DFT results

1. Mo(110)/a-Al₂O₃/Mo(110) MIM structure with 6.2 added oxygen atoms per nm², O atom (bonded to 4 Al at 1.82 to 2.14 Å; 4.4 Å into the amorphous Al2O3 from the electrode's outer plane) in a stack: r2SCAN ΔSCF (remark: atoms' shifts narrowly missed their lab check; one small model of the interface; the stack has a lower, rebuilt form; the shift's zero is unsure by a few tenths of an eV) oxygen 1s binding energy minus its average over the amorphous Al₂O₃ region 3 to 5.5 Å away from the metal 1.18 eV
2. gas-phase dissociation SiH2Me2 → SiHMe2 + H: CCSD(T)//ωB97X-D3(BJ) (remark: not checked against measurements) bond dissociation energy at 0 K 3.98 eV
3. theta-Al₂O₃, Hᵢ–V_{Al}, ground-state structure at each charge state q: r2SCAN (remark: not checked against measurements) charge-state -2 relaxation volume, Fermi level pinned to the valence band edge -1.8 Å³, relaxation volume in charge state -2 with the Fermi level at the conduction band minimum -16.1 Å³, strain derivative of the defect formation energy, dE_f/dε, for biaxial tension in the (001) plane, q = -2, E_F at the VBM 211 meV/%, strain sensitivity of the charged-state formation energy at the VBM, q = -2, uniaxial tensile stress along [100], signed per unit tensile strain -38 meV/%
4. Mo (space group Im3̄m, cubic), Al on one Mo site paired with F displaced from the center of a second, vacant Mo site, supercell with 108 lattice sites: r2SCAN (remark: this method missed its lab check on indium's pairs in Cu and Ag; may include binding to the vacancy beside F) binding energy E_b in the most energetically favorable arrangement identified (positive values indicate attraction) 0.236 eV